We ran PBEsol on O on As's site in zinc-blende GaAs in F-43m (neutral, 1 unpaired electron, O relaxed off the site) (remark: rough, as it relaxed to another structure than r2SCAN's; that move may be an artifact of one k-point) and found that its d(O–Ga) for the nearest Ga atom among the neighbours of O and of its original site is 2.10 Å, its longitudinal spring constant between oxygen and its nearest gallium atom among the neighbors of its relaxed and initial positions is 2.1 eV/Å², its distance r(O–Ga) for the 2nd to 4th nearest of the Ga atoms adjacent to O or to its site before relaxation is 2.19 Å and its k_stretch(O–Ga) for the 2nd–4th closest Ga to O among those adjacent to it or to its initial site is 0.2 eV/Å².